Q: What does r²SCAN+rVV10 give for the reaction 1/2 Br2(g) → Br(surface) on clean p(2×2)-reconstructed Si(100) surface with asymmetric (buckled) dimers after uptake of 1.7 Br atoms/nm² (surface unit cell of 1.18 nm²) (remark: this method missed its lab check on metals)?
A: The ΔEr averaged over coverage from 0 to this value is -2.47 eV.

Task: estimate the r²SCAN on r²SCAN+rVV10 geometries result for reacted SiMe3F (split into C2H6FSi (on Ru) and CH3 (on Ru)) on clean RuAl(110) (adsorbate coverage of 1.00 per nm²) (remark: other products may be lower).
Answer: surface work function in the presence of the adsorbate 4.42 eV

Task: estimate the r²SCAN+rVV10 result for the reaction N-H* + InMe3 → N-InMe2* + CH4 (first ligand exchange) on β-Si₃N₄ (0001) surface with NH₂ and NH densities of 6.0 and 6.0 nm⁻², respectively (surface cell area 1.50 nm²) (remark: this method missed its lab check on barriers).
Answer: Ea from the adsorbed state 1.33 eV, ΔE‡ measured from the infinitely separated reactants 0.25 eV and activation energy of the reverse reaction starting from the adsorbed products 1.28 eV

Q: What does r²SCAN+rVV10 give for the band of the bend of CH bonded to two C and Hf (the highest in wavenumber of 5 such; 2 modes per cell) at the reacting site after the step O-H* + Hf(MeCp)2Me(OMe) → O-Hf(MeCp)2(OMe)* + CH4 on (101)-oriented alpha-cristobalite SiO₂ with 4.9 Q3 Si-OH surface sites per nm² (1.6 nm² supercell) (remark: not checked against measurements; the product may have lower forms)?
A: The infrared intensity I⊥ (per cell, field perpendicular to the surface plane) is 2.4 km/mol.

Task: estimate the r²SCAN-D4//PBE0-D3(BJ) result for the gas-phase reaction GeEt2 → GeHEt + C2H4 (remark: not checked against measurements; the saddle lies below the separated products).
Answer: enthalpy of activation at 298 K (one step) 48.3 kJ mol⁻¹

Task: estimate the a mean-field microkinetic model on optB88-vdW//rev-vdW-DF2 (worse than guessing on published processes) result for iridium thermal ALD on the Ir(111) surface by alternating IrCl₃ and N₂H₄ pulses (doses: 10 Pa for 2 s then 100 Pa for 10 s, with 5 s purges) (remark: this model missed its lab check; unlimited, CVD-like growth from an endless supply of gas).
Answer: net Ir GPC at 300 °C 22 atoms/nm² and net Ir GPC at 400 °C 1500 atoms/nm²

Task: estimate the RPBE on rescaled r²SCAN geometries result for an unsupported 1.13-nm-thick nanosheet with (110) faces, made of molybdenum disilicide (MoSi₂) [I4/mmm] (5-layer slab at 300 K, current in the [1-1-1] direction) (remark: not checked against measurements).
Answer: ballistic conductance divided by width (Gb/W) 4.80 G₀/nm, ballistic conductance per unit cross-sectional area 0.325 ×10¹⁵ S/m², ballistic conductance per unit area relative to bulk 2.24 and conductivity ratio σ/σ_bulk assuming equal, constant relaxation times 1.45

Task: estimate the B2GP-PLYP-D3(BJ)//ωB97X-D3(BJ) result for gaseous MoCp(allyl)(CO) (name: (allyl)(carbonyl)(cyclopentadienyl)molybdenum) (remark: a ground state's spin is unsure).
Answer: S–T gap E_triplet − E_singlet (without ZPVE) 0.29 eV

Task: estimate the rev-vdW-DF2//r²SCAN+rVV10 result for initially adsorbate-free monoclinic HfO₂(001) (restructured, HBr uptake of 2.8 molecules nm⁻²) (surface unit cell of 1.05 nm²).
Answer: change in the vacuum level from the unmodified surface, with potentials aligned deep in the slab 0.16 eV

Q: What does ωB97M-V//ωB97X-D3(BJ) give for the gas-phase dissociation Si(CH2Ph)Cl3 → SiCl3 + CH2Ph (remark: not checked against measurements)?
A: The dissociation energy at 0 K is 3.54 eV.

Q: What does r2SCAN meta-GGA give for a Cu atom occupying a N lattice site in molybdenum mononitride (MoN) [Pnma]?
A: The net Bader charge of copper is -0.61 e, the atomic magnetic moment of copper is 0.0 μ_B, the relaxation volume ΔV_rel is 8.5 Å3, the d_min(Cu-Mo) is 2.34 angstrom and the d_min(Cu-N) is 2.84 angstrom.

Task: estimate the PBE0-D3(BJ)/SMD//B3LYP-D4 with 12 explicit outer waters result for the solution-phase exchange [Ge(OH)₅]⁻ + C₂H₅NO₂ ⇄ [Ge(C₂H₄NO₂)(OH)₄]⁻ + H₂O (solvent: water) (ligand, in any protonation state: glycinate) (remark: not checked against measurements, and ωB97M-V/SMD's mean absolute error on binding constants is 1.8 log units).
Answer: logarithmic equilibrium constant log K at 25 °C 4.1